| Compound | Space group | Case | Method | Result |
|---|---|---|---|---|
| orthorhombic dicobalt phosphide | - | -2.25% uniaxial strain along [001], other dimensions held | DFT-PBEsol | energy relative to the unstrained structure 7.881 meV atom⁻¹; tension-positive uniaxial stress -11.16 GPa |
| GeSi3 | R3m | +1.5% biaxial strain in the (0001) plane, other dimensions held | DFT-PBEsol | energy relative to the unstrained structure 6.142 meV atom⁻¹; mean in-plane stress (negative in compression) 3.138 GPa |
| Zn2NBr | Pnma | -2.4% biaxial strain in the (100) plane | MACE-MPA-0+D3(BJ) (machine-learned potential) | energy relative to the unstrained structure 5.897 meV atom⁻¹; mean in-plane stress (negative in compression) -2.235 GPa |
| YScGaN3 | Cm | +3% biaxial strain in the (001) plane | PET-MAD-S 1.6+D3(BJ) (machine-learned potential) | energy relative to the unstrained structure 22.84 meV atom⁻¹; mean in-plane stress (negative in compression) 9.578 GPa |